First-principles data

(100)-oriented tetragonal Ruddlesden-Popper Hf2Sr3O7 surface | DFT-r2SCAN | specific surface energy 1.1 J/m^2
WSe3Cl in P-1, (011) surface | r2SCAN+rVV10 | specific surface energy 0.1 J/m^2
tetragonal Mo5Si3 in I4/mcm, (100) surface | r2SCAN+rVV10 | specific surface energy 2.9 J/m^2
(110)-oriented PtBaGe surface in P213, cubic | DFT-r2SCAN | specific surface energy 0.8 J/m^2
silver aluminum diselenide (AgAlSe2) in P3m1, trigonal, (11-20) facet | r2SCAN+rVV10 | specific surface energy 0.5 J/m^2
B2 ScCu in Pm-3m, (100) surface | DFT-r2SCAN | specific surface energy 1.7 J/m^2
ErPt2Si2 in I4/mmm, (101) surface | DFT-r2SCAN | specific surface energy 1.4 J/m^2
dibarium silicide (Ba2Si) in Pnma, orthorhombic, (001) facet | r2SCAN+rVV10 | specific surface energy 0.6 J/m^2